Relaxed structures from a DFT study of one Ca atom on free-standing monolayer 1H-MoTe2 with O in place of one Te of the upper face

They can include metastable forms and reference structures, such as a clean host or a free molecule. Learned potentials proposed many of the starting structures, and made any amorphous part.

A slab (CaMo21OTe41), relaxed in r2SCAN+rVV10:
64
Lattice="15.928 3.0653 0 -10.6187 12.2614 0 0 0 18" pbc="T T F"
Te 5.304 15.234 6.496
Te 3.528 12.223 6.846
Te 7.086 12.233 6.848
Te -1.832 3.026 6.918
Te 1.822 3.018 6.92
Te 5.344 3.076 6.921
Te 8.843 3.072 6.942
Te 12.359 3.109 6.911
Te -3.561 6.141 6.902
Te -0.005 6.109 6.88
Te 3.549 6.124 6.919
Te 10.576 6.14 6.919
Te -5.303 9.211 6.887
Te -1.776 9.19 6.93
Te 1.768 9.173 6.919
Te 5.309 9.179 6.903
Te 8.844 9.2 6.934
Te -7.051 12.314 6.912
Te -3.52 12.277 6.925
Te -0.006 12.26 6.892
Te 7.075 6.128 6.967
Mo 1.515 0.819 8.543
Mo 14.401 3.889 8.541
Mo 5.304 13.376 8.541
Mo 5.369 1.072 8.73
Mo -0.003 4.07 8.65
Mo 3.618 4.104 8.723
Mo 10.572 4.136 8.734
Mo -1.769 7.117 8.702
Mo 1.756 7.115 8.708
Mo -5.309 7.192 8.711
Mo 5.284 7.173 8.733
Mo 8.847 7.171 8.744
Mo 12.298 7.193 8.712
Mo -7.099 10.216 8.654
Mo -3.562 10.231 8.712
Mo 0.009 10.227 8.703
Mo 3.559 10.217 8.692
Mo 7.049 10.235 8.699
Mo -1.741 13.277 8.728
Mo 1.791 13.27 8.655
Mo 7.082 4.068 8.755
O 5.301 15.153 9.603
Te 1.745 2.942 10.388
Te -1.768 2.958 10.378
Te 12.522 3.072 10.417
Te -7.205 12.278 10.411
Te 3.601 12.331 10.427
Te 7.012 12.35 10.428
Te 8.871 3.054 10.541
Te -0.009 6.07 10.491
Te 3.524 6.129 10.528
Te 7.065 6.144 10.523
Te 10.594 6.148 10.55
Te -3.553 6.152 10.517
Te -5.35 9.234 10.496
Te -1.769 9.186 10.482
Te 1.777 9.188 10.485
Te 5.302 9.218 10.516
Te 8.832 9.245 10.504
Te -3.524 12.259 10.525
Te 0.052 12.268 10.497
Te 5.326 3.066 10.56
Ca -0.036 0.653 11.504

A slab (CaMo21OTe41), relaxed in r2SCAN+rVV10:
64
Lattice="15.928 3.0653 0 -10.6187 12.2614 0 0 0 18" pbc="T T F"
Te 0.056 0.03 6.496
Te 1.763 3.074 6.848
Te -7.069 12.259 6.846
Te -1.857 3.052 6.911
Te 5.295 3.062 6.902
Te 8.821 3.065 6.916
Te 12.375 3.123 6.919
Te -3.591 6.127 6.925
Te -0.044 6.117 6.886
Te 3.511 6.113 6.932
Te 10.565 6.144 6.92
Te 5.294 9.143 6.918
Te -5.334 9.18 6.892
Te -1.79 9.182 6.928
Te 1.743 9.16 6.901
Te 8.819 9.176 6.94
Te 3.578 12.217 6.917
Te 7.028 12.203 6.912
Te -3.547 12.26 6.919
Te -0.007 12.256 6.879
Te 7.055 6.117 6.965
Mo 1.663 0.959 8.543
Mo 14.432 3.958 8.543
Mo 5.332 13.582 8.542
Mo 1.759 13.278 8.649
Mo 5.271 1.028 8.692
Mo 3.511 4.042 8.698
Mo 7.046 4.043 8.731
Mo -0.016 4.059 8.654
Mo 10.535 4.135 8.72
Mo -1.798 7.116 8.711
Mo 1.708 7.121 8.71
Mo 5.265 7.13 8.742
Mo -5.347 7.168 8.727
Mo 12.288 7.166 8.729
Mo 3.521 10.109 8.711
Mo 7.033 10.141 8.732
Mo -7.106 10.232 8.655
Mo -3.58 10.209 8.702
Mo 0.001 10.224 8.701
Mo -1.758 13.279 8.707
Mo 8.836 7.154 8.753
O 0.124 0.07 9.603
Te -1.748 2.937 10.411
Te 1.699 2.952 10.428
Te 12.477 3.095 10.384
Te -7.198 12.268 10.428
Te 3.605 12.308 10.379
Te 6.979 12.361 10.417
Te 5.266 3.037 10.515
Te 8.83 3.042 10.527
Te -3.574 6.134 10.523
Te -0.041 6.066 10.494
Te 3.477 6.08 10.504
Te 7.047 6.101 10.521
Te -5.369 9.225 10.496
Te -1.79 9.19 10.482
Te 1.73 9.163 10.515
Te 5.278 9.155 10.548
Te 8.82 9.209 10.54
Te -3.564 12.26 10.483
Te 0.029 12.272 10.489
Te 10.582 6.134 10.558
Ca 4.726 14.967 11.504

A slab (CaMo21OTe41), relaxed in r2SCAN+rVV10:
64
Lattice="15.928 3.0653 0 -10.6187 12.2614 0 0 0 18" pbc="T T F"
Ca 5.305 13.048 6.144
Te -0.002 0.188 7.737
Te -1.814 3.107 8.187
Te 1.807 3.1 8.189
Te 5.333 3.076 8.231
Te 8.853 3.06 8.249
Te 12.384 3.104 8.179
Te -0.013 6.13 8.216
Te 10.607 6.136 8.23
Te 1.742 9.147 8.218
Te 5.308 9.122 8.22
Te -5.292 9.193 8.214
Te 8.869 9.157 8.227
Te -7.072 12.302 8.178
Te -3.539 12.261 8.241
Te -0.025 12.252 8.212
Te -3.556 6.144 8.253
Te 3.535 6.119 8.258
Te 7.092 6.113 8.276
Te -1.766 9.194 8.259
Te 3.513 12.176 8.272
Te 7.092 12.186 8.278
Mo 5.297 13.652 9.792
Mo 1.6 0.965 9.856
Mo 14.327 4.036 9.856
Mo 5.298 1.041 10.01
Mo -0.005 4.061 9.973
Mo 3.556 4.062 10.027
Mo 10.64 4.104 10.015
Mo -1.765 7.133 10.036
Mo 1.738 7.134 10.037
Mo 12.367 7.145 10.025
Mo -5.342 7.163 10.036
Mo 3.534 10.082 10.019
Mo 7.074 10.092 10.023
Mo -3.555 10.22 10.031
Mo 0.029 10.223 10.03
Mo -7.068 10.26 9.963
Mo -1.763 13.275 10.032
Mo 1.754 13.32 9.961
Mo 7.087 4.063 10.051
Mo 5.304 7.132 10.05
Mo 8.878 7.154 10.052
O -0.003 0.101 10.788
Te 3.655 12.342 11.644
Te 6.949 12.355 11.644
Te 1.723 2.946 11.743
Te -1.733 2.956 11.743
Te 12.539 3.098 11.727
Te -7.221 12.299 11.728
Te 5.306 3.045 11.84
Te 8.892 3.057 11.826
Te -3.55 6.126 11.821
Te -0.012 6.069 11.818
Te 3.517 6.095 11.829
Te 7.09 6.115 11.836
Te 10.639 6.114 11.843
Te -5.365 9.23 11.811
Te -1.767 9.2 11.811
Te 1.763 9.175 11.846
Te 5.303 9.168 11.85
Te -3.561 12.267 11.818
Te 0.051 12.286 11.809
Te 8.846 9.198 11.856

A slab (CaMo21OTe41), relaxed in r2SCAN+rVV10:
64
Lattice="15.928 3.0653 0 -10.6187 12.2614 0 0 0 18" pbc="T T F"
Ca 0.075 4.034 6.215
Te 5.257 15.219 7.728
Te 12.357 3.041 8.104
Te -3.548 6.138 8.147
Te 3.557 6.169 8.135
Te 0.006 6.293 8.101
Te -5.313 9.207 8.143
Te 3.516 12.222 8.096
Te 7.063 12.246 8.113
Te -7.055 12.272 8.148
Te -0.02 12.257 8.145
Te -1.805 2.965 8.211
Te 5.346 3.085 8.177
Te 8.854 3.074 8.199
Te 7.079 6.147 8.195
Te 10.594 6.136 8.158
Te -1.802 9.242 8.174
Te 1.782 9.235 8.165
Te 5.316 9.205 8.152
Te 8.846 9.206 8.183
Te -3.526 12.277 8.15
Te 1.855 2.949 8.259
Mo 1.48 0.699 9.81
Mo 14.305 3.821 9.815
Mo 5.254 13.396 9.798
Mo 0.001 4.242 9.857
Mo -1.776 7.167 9.939
Mo 1.786 7.175 9.944
Mo 12.359 7.159 9.934
Mo -7.101 10.212 9.91
Mo 3.561 10.236 9.946
Mo 7.052 10.241 9.949
Mo 1.773 13.276 9.909
Mo 5.371 1.039 9.958
Mo 7.087 4.107 9.987
Mo 10.666 4.104 9.954
Mo 3.604 4.182 9.957
Mo -5.293 7.174 9.953
Mo 5.291 7.191 9.968
Mo 8.859 7.162 9.977
Mo -0.001 10.232 9.957
Mo -3.573 10.252 9.962
Mo -1.76 13.265 9.971
O 5.219 15.172 10.798
Te -1.676 2.927 11.591
Te 1.71 2.915 11.571
Te 12.505 3.052 11.712
Te -3.525 6.121 11.743
Te 0.005 6.147 11.745
Te -5.356 9.223 11.745
Te -1.791 9.208 11.74
Te 1.785 9.22 11.743
Te 8.843 9.238 11.746
Te -7.194 12.29 11.66
Te 3.592 12.339 11.695
Te 6.984 12.366 11.676
Te 5.301 3.071 11.768
Te 8.888 3.073 11.752
Te 10.649 6.136 11.765
Te 3.528 6.16 11.783
Te 7.073 6.159 11.768
Te 5.31 9.231 11.767
Te -3.54 12.271 11.785
Te 0.034 12.275 11.751

A slab (CaMo21OTe41), relaxed in r2SCAN+rVV10:
64
Lattice="15.928 3.0653 0 -10.6187 12.2614 0 0 0 18" pbc="T T F"
Ca 1.824 13.402 6.136
Te -10.506 12.261 7.799
Te -1.772 3.075 8.229
Te 1.807 3.051 8.185
Te 5.319 3.082 8.228
Te 8.813 3.094 8.192
Te 0.017 6.132 8.216
Te -3.528 6.162 8.214
Te 10.597 6.182 8.246
Te -5.267 9.208 8.214
Te -1.749 9.188 8.238
Te 1.799 9.185 8.208
Te 5.344 9.178 8.235
Te -7.024 12.282 8.174
Te -3.534 12.28 8.231
Te -0.035 12.262 8.221
Te 3.672 12.255 8.218
Te 7.133 12.261 8.183
Te 12.421 3.238 8.269
Te 3.554 6.126 8.251
Te 7.084 6.142 8.264
Te 8.869 9.217 8.259
Mo 1.68 0.912 9.876
Mo 14.53 3.953 9.87
Mo 1.821 13.321 9.914
Mo 5.427 13.523 9.881
Mo 5.314 1.044 10.016
Mo 0.043 4.071 9.979
Mo 3.545 4.058 10.021
Mo 7.081 4.077 10.041
Mo 10.508 4.117 10.024
Mo -3.565 4.156 10.022
Mo -1.754 7.14 10.026
Mo -5.272 7.189 10.035
Mo 1.776 7.164 10.024
Mo 5.314 7.159 10.048
Mo -7.054 10.246 9.978
Mo -3.517 10.238 10.022
Mo 0.049 10.213 10.008
Mo 3.566 10.206 10.004
Mo 7.078 10.257 10.022
Mo -1.776 13.345 10.018
Mo 8.845 7.178 10.055
O -10.474 12.246 10.858
Te -1.721 2.95 11.71
Te 12.537 3.136 11.667
Te 3.649 12.399 11.698
Te 1.738 2.93 11.752
Te 5.301 3.062 11.835
Te 0.019 6.089 11.807
Te 3.527 6.108 11.821
Te 7.08 6.133 11.842
Te -3.517 6.152 11.848
Te 10.635 6.152 11.832
Te -5.306 9.241 11.813
Te -1.73 9.208 11.803
Te 1.803 9.221 11.818
Te 5.318 9.228 11.827
Te 8.856 9.249 11.825
Te -7.156 12.284 11.761
Te -3.528 12.285 11.813
Te 0.078 12.322 11.754
Te 7.05 12.382 11.766
Te 8.846 3.072 11.865

A slab (CaMo21OTe41), relaxed in r2SCAN+rVV10:
64
Lattice="15.928 3.0653 0 -10.6187 12.2614 0 0 0 18" pbc="T T F"
Te 12.339 3.024 7.04
Te 8.782 3.052 7.049
Te 1.705 3.31 7.024
Te -0.026 6.215 7.008
Te 3.547 6.323 6.958
Te -5.239 9.068 7.032
Te -6.913 12.074 7.036
Te -3.425 12.155 6.95
Te -0.019 12.244 7.038
Te 3.492 12.298 7.027
Te 5.155 2.987 7.116
Te -3.53 6.018 7.12
Te 7.05 6.138 7.081
Te 10.606 6.106 7.112
Te -1.78 9.144 7.06
Te 1.754 9.242 7.056
Te 8.821 9.211 7.134
Te 5.325 9.28 7.091
Te -1.748 2.908 7.194
Te 6.976 12.368 7.202
Te 0.465 0.269 7.61
Mo 3.115 1.807 8.791
Mo 7.003 4.059 8.838
Mo 3.462 4.444 8.829
Mo -0.038 10.212 8.847
Mo -5.06 13.042 8.829
Mo -1.796 13.25 8.836
Mo 10.549 4.029 8.871
Mo -0.065 4.307 8.878
Mo -5.27 7.103 8.908
Mo -1.761 7.129 8.88
Mo 8.818 7.135 8.895
Mo 12.389 7.056 8.927
Mo 1.761 7.195 8.851
Mo 5.279 7.213 8.864
Mo -6.906 10.036 8.886
Mo -3.523 10.181 8.861
Mo 3.501 10.26 8.867
Mo 7.051 10.27 8.923
Mo 1.708 13.251 8.863
Mo 14.018 3.807 8.953
Mo 5.003 13.319 8.959
O 4.547 14.9 10.181
Te 5.158 2.988 10.526
Te 8.748 3.036 10.641
Te 7.023 6.102 10.647
Te 1.733 9.225 10.648
Te -6.892 12.114 10.646
Te -1.691 2.914 10.675
Te 12.213 2.972 10.75
Te 1.747 3.314 10.651
Te -3.512 6.047 10.694
Te 10.579 6.071 10.684
Te -0.002 6.238 10.734
Te 3.537 6.31 10.73
Te -5.21 9.096 10.743
Te -1.77 9.166 10.664
Te 8.831 9.192 10.688
Te 5.284 9.254 10.678
Te -3.42 12.176 10.727
Te -0.043 12.237 10.65
Te 7.003 12.405 10.676
Te 3.377 12.204 10.765
Ca 0.814 0.487 11.05

A slab (CaMo21OTe41), relaxed in r2SCAN+rVV10:
64
Lattice="15.928 3.0653 0 -10.6187 12.2614 0 0 0 18" pbc="T T F"
Te 5.106 15.213 6.992
Te 12.197 3.004 7.106
Te 3.385 12.135 7.068
Te 8.761 3.054 7.233
Te 3.551 6.311 7.179
Te -3.444 12.146 7.161
Te -0.075 12.199 7.184
Te -1.749 2.966 7.315
Te -3.534 6.058 7.308
Te -0.002 6.129 7.275
Te 10.595 6.132 7.276
Te 7.062 6.169 7.292
Te -5.272 9.139 7.269
Te -1.801 9.117 7.265
Te 1.713 9.172 7.25
Te 8.84 9.236 7.305
Te 5.332 9.26 7.263
Te 7.02 12.363 7.337
Te 5.258 3.049 7.387
Te 1.77 3.149 7.407
Te -7.035 12.199 7.418
Mo 13.943 3.805 8.931
Mo 1.698 13.22 8.943
Mo 4.905 13.251 8.918
Mo 10.541 4.031 9.02
Mo -0.054 10.198 9.033
Mo 3.485 10.232 9.02
Mo -1.779 13.252 9.028
Mo 7.089 4.118 9.08
Mo -0.046 4.195 9.136
Mo 3.533 4.536 9.126
Mo -5.282 7.133 9.102
Mo -1.761 7.116 9.09
Mo 12.392 7.062 9.079
Mo 1.779 7.178 9.085
Mo 5.288 7.237 9.076
Mo 8.833 7.177 9.081
Mo -6.94 10.094 9.137
Mo -3.511 10.186 9.089
Mo 7.05 10.287 9.08
Mo -4.94 13.053 9.121
Mo 3.419 1.979 9.195
Ca 1.069 0.591 9.7
O 4.593 14.914 9.997
Te -1.744 2.808 10.797
Te 8.823 3.04 10.849
Te 12.266 2.955 10.825
Te 10.598 6.077 10.846
Te 1.729 9.236 10.842
Te 0.001 12.244 10.808
Te 6.884 12.463 10.768
Te 5.323 3.082 10.867
Te -3.52 6.033 10.877
Te -0.004 6.188 10.937
Te 7.066 6.174 10.868
Te -1.755 9.148 10.875
Te 8.821 9.234 10.874
Te 5.288 9.299 10.857
Te 3.383 12.232 10.854
Te 1.817 3.323 10.989
Te 3.568 6.384 11.008
Te -5.225 9.111 10.956
Te -6.81 12.159 10.983
Te -3.326 12.16 10.99

A slab (CaMo21OTe41), relaxed in r2SCAN+rVV10:
64
Lattice="15.928 3.0653 0 -10.6187 12.2614 0 0 0 18" pbc="T T F"
Ca 2.004 1.147 6.18
Te 5.042 15.181 7.393
Te 12.272 3.068 8.03
Te 3.534 6.308 8.034
Te -3.416 12.167 8.023
Te 3.491 12.196 8.027
Te -1.8 2.995 8.106
Te 8.765 3.048 8.105
Te 1.668 3.289 8.145
Te -3.526 6.061 8.142
Te 7.037 6.116 8.146
Te 10.563 6.125 8.114
Te -0.028 6.216 8.09
Te -5.237 9.082 8.101
Te -1.776 9.163 8.13
Te 1.733 9.219 8.11
Te 5.314 9.213 8.117
Te -0.024 12.243 8.066
Te 7.023 12.275 8.101
Te 5.151 2.988 8.203
Te 8.836 9.197 8.157
Te -6.937 12.058 8.156
Mo 14.212 3.869 9.734
Mo 5.163 13.452 9.733
Mo 1.741 13.274 9.819
Mo 3.143 1.821 9.873
Mo 7.005 4.049 9.913
Mo 10.537 4.071 9.886
Mo -0.118 4.228 9.912
Mo 3.425 4.44 9.917
Mo -5.266 7.104 9.94
Mo -1.761 7.139 9.934
Mo 8.81 7.141 9.933
Mo 12.355 7.068 9.91
Mo 1.763 7.192 9.924
Mo 5.272 7.179 9.93
Mo -7 10.027 9.912
Mo -3.523 10.203 9.925
Mo -0.024 10.235 9.908
Mo 3.515 10.206 9.892
Mo 7.037 10.245 9.914
Mo -5.064 13.029 9.913
Mo -1.777 13.254 9.899
O 5.118 15.223 10.486
Te -1.736 2.845 11.606
Te 5.147 2.98 11.613
Te 12.426 3.055 11.609
Te 3.558 12.342 11.615
Te 6.924 12.41 11.61
Te 8.796 3.045 11.701
Te 1.68 3.163 11.685
Te -3.514 6.032 11.722
Te 7.033 6.099 11.712
Te 10.585 6.091 11.714
Te -1.761 9.179 11.721
Te 5.294 9.244 11.717
Te 8.816 9.212 11.712
Te 1.751 9.252 11.714
Te -7.029 12.131 11.676
Te 0.035 12.29 11.684
Te -0.013 6.183 11.76
Te 3.521 6.285 11.821
Te -5.261 9.115 11.755
Te -3.417 12.187 11.806

A slab (CaMo21OTe41), relaxed in r2SCAN+rVV10:
64
Lattice="15.928 3.0653 0 -10.6187 12.2614 0 0 0 18" pbc="T T F"
Te -10.543 12.227 6.525
Te -1.821 3.053 6.92
Te 1.789 3.055 6.871
Te 5.314 3.073 6.923
Te 8.821 3.077 6.917
Te 12.37 3.133 6.924
Te -3.549 6.132 6.929
Te 0 6.129 6.916
Te 10.586 6.16 6.94
Te -5.29 9.183 6.908
Te -1.761 9.187 6.939
Te 1.785 9.199 6.941
Te 5.306 9.187 6.944
Te 7.09 12.227 6.878
Te -7.032 12.262 6.856
Te -3.528 12.268 6.931
Te -0.008 12.268 6.907
Te 3.558 12.261 6.889
Te 3.542 6.125 6.951
Te 7.068 6.133 6.97
Te 8.841 9.196 6.963
Mo 1.689 0.92 8.55
Mo 14.435 3.944 8.539
Mo 5.36 13.444 8.56
Mo 5.298 1.033 8.707
Mo 3.534 4.05 8.717
Mo 0.016 4.053 8.668
Mo 7.067 4.065 8.744
Mo 10.525 4.134 8.727
Mo -1.774 7.128 8.725
Mo 1.764 7.146 8.73
Mo -5.297 7.168 8.735
Mo 12.33 7.18 8.737
Mo -7.085 10.229 8.663
Mo -3.545 10.218 8.716
Mo 0.013 10.228 8.719
Mo 3.562 10.233 8.728
Mo 7.053 10.233 8.735
Mo -1.762 13.308 8.721
Mo 1.777 13.293 8.662
Mo 5.296 7.159 8.754
Mo 8.836 7.16 8.761
O -10.494 12.231 9.518
Te -1.718 2.929 10.415
Te 1.719 2.928 10.439
Te 12.473 3.115 10.382
Te -7.165 12.264 10.441
Te 3.605 12.38 10.445
Te 5.289 3.047 10.527
Te 8.834 3.058 10.548
Te -3.538 6.137 10.54
Te -0.002 6.076 10.498
Te 3.516 6.096 10.521
Te 7.062 6.121 10.539
Te -5.333 9.225 10.5
Te -1.763 9.194 10.502
Te 1.776 9.205 10.513
Te 5.302 9.208 10.54
Te 8.838 9.231 10.527
Te -3.545 12.267 10.5
Te 0.03 12.288 10.493
Te 7.034 12.372 10.454
Te 10.6 6.148 10.552
Ca 15.367 2.966 11.475

A slab (CaMo21OTe41), relaxed in r2SCAN+rVV10:
64
Lattice="15.928 3.0653 0 -10.6187 12.2614 0 0 0 18" pbc="T T F"
Te 5.487 15.115 6.602
Te -1.918 3.299 6.931
Te -6.892 12.147 6.873
Te 1.606 2.947 7.042
Te -0.02 6.279 6.996
Te 7.145 12.133 7.009
Te 5.25 3.048 7.071
Te 3.472 6.104 7.117
Te 10.55 6.064 7.142
Te -3.574 6.172 7.094
Te -5.252 9.146 7.056
Te 8.839 9.133 7.13
Te 5.258 9.184 7.132
Te -1.758 9.252 7.117
Te -3.49 12.29 7.137
Te 8.895 3.089 7.222
Te 7.019 6.103 7.15
Te 1.774 9.254 7.175
Te 0.031 12.349 7.178
Te 3.487 12.338 7.209
Te 12.825 3.323 7.707
Mo -0.487 1.634 8.506
Mo 1.91 0.661 8.627
Mo 3.436 4.001 8.849
Mo -0.169 4.311 8.793
Mo -7.036 10.187 8.802
Mo 5.497 13.314 8.753
Mo 6.97 4.038 8.925
Mo 1.706 7.14 8.912
Mo 5.236 7.135 8.926
Mo 8.806 7.117 8.947
Mo -5.318 7.161 8.902
Mo -1.767 7.18 8.891
Mo 12.23 7.204 8.898
Mo -3.564 10.216 8.899
Mo 7.066 10.183 8.9
Mo -0.03 10.264 8.95
Mo -5.386 13.258 8.854
Mo 3.57 10.247 8.961
Mo -1.766 13.289 8.986
Mo 10.576 4.168 9.074
Mo 1.677 13.281 9.096
O -10.417 12.171 9.577
Te 1.505 2.814 10.415
Te -1.881 2.91 10.498
Te 7.123 12.282 10.647
Te 5.165 3.011 10.68
Te 3.448 6.036 10.674
Te 6.998 6.093 10.714
Te -3.551 6.157 10.701
Te -0.053 6.155 10.738
Te -5.33 9.193 10.681
Te -1.807 9.207 10.709
Te 1.761 9.206 10.711
Te 5.307 9.172 10.73
Te 8.828 9.195 10.705
Te -7.13 12.172 10.655
Te -3.613 12.265 10.692
Te 3.665 12.38 10.709
Te 8.733 3.079 10.772
Te 10.551 6.194 10.802
Te -0.076 12.225 10.847
Te 12.085 2.988 11.126
Ca 15.063 3.091 11.398
